hydrogen-passivated Si(111) surface with one H per outermost Si atom, reacted hexafluoroacetylacetone (enol) (turned into C5H3F6O2 (with H from the slab, on Si)), coverage 0.87 per nm² | r2SCAN on r2SCAN+rVV10 geometries (remark: other products may be lower) | change in vacuum level on adsorption (after minus before) 0.73 eV
OH-terminated amorphous HfO2 (6.7 OH nm⁻²), intact adsorbed CHF3, coverage 0.84 per nm² | r2SCAN on r2SCAN+rVV10 geometries (remark: one small patch, and a learned potential made the glass) | change in vacuum level on adsorption (after minus before) 0.15 eV
bare α-Al2O3(0001), intact adsorbed H2S, coverage 0.73 per nm² | r2SCAN on r2SCAN+rVV10 geometries (remark: at best metastable, as a reacted form is lower) | change in vacuum level on adsorption (after minus before) -0.28 eV
dehydrated amorphous SiO2 surface exposing strained silicon atoms and bearing 1.4 free OH groups per square nanometer, intact adsorbed SiMe2(NMe2)2, coverage 0.69 per nm² | r2SCAN on r2SCAN+rVV10 geometries (remark: one small patch, and a learned potential made the glass; the surface is metastable, as it has a lower form) | change in vacuum level on adsorption (after minus before) -1.34 eV
clean (0001) surface of β-Si3N4, intact adsorbed AlMe2Cl, coverage 0.67 per nm² | r2SCAN on r2SCAN+rVV10 geometries (remark: the surface is metastable, as it has a lower form; at best metastable, as a reacted form is lower) | change in vacuum level on adsorption (after minus before) -0.91 eV